{"compound": "VZnRbO₄", "space_group": "P2₁/c", "method": "the static χ⁽²⁾, static, by perturbation theory", "static SHG coefficient d for parallel polarizations in the optimal direction [pm/V]": 0.00, "d_powder(ω = 0) [pm/V]": 0.00}
{"compound": "LiI", "space_group": "P63mc", "method": "r2SCAN, static, by perturbation theory", "static SHG coefficient d for parallel polarizations in the optimal direction [pm/V]": 0.16, "d_powder(ω = 0) [pm/V]": 0.13}
{"compound": "NaZn(OH)3", "space_group": "P42bc", "method": "r2SCAN, static, by perturbation theory", "static SHG coefficient d for parallel polarizations in the optimal direction [pm/V]": 2.38, "d_powder(ω = 0) [pm/V]": 0.98}
{"compound": "Ti₂BiNaO₆", "space_group": "Pc", "method": "r2SCAN, static, by perturbation theory", "static SHG coefficient d for parallel polarizations in the optimal direction [pm/V]": 25.51, "d_powder(ω = 0) [pm/V]": 13.89}
{"compound": "krauskopfite (BaSi₂O₄(OH)₂·2H₂O)", "method": "the static χ⁽²⁾, static, by perturbation theory", "static SHG coefficient d for parallel polarizations in the optimal direction [pm/V]": 0.00, "d_powder(ω = 0) [pm/V]": 0.00}
{"compound": "SnHgBaS₄", "space_group": "Ama2", "method": "r2SCAN, static, by perturbation theory", "static SHG coefficient d for parallel polarizations in the optimal direction [pm/V]": 12.15, "d_powder(ω = 0) [pm/V]": 8.35}